Simulation summary

| Crystal | System | Theory | Remark | Quadrupole coupling C_Q of ⁶⁷Zn [MHz] |
|---|---|---|---|---|
| a-InGaZnO4 model prepared by cooling at 270 K/ps | Zn atom (bonded to 4 O at 1.93 to 2.07 Å), quenched sample no. 1, free of defects | LAK on r2SCAN geometries | such values missed their lab check; a learned potential made the glass | 21.4 |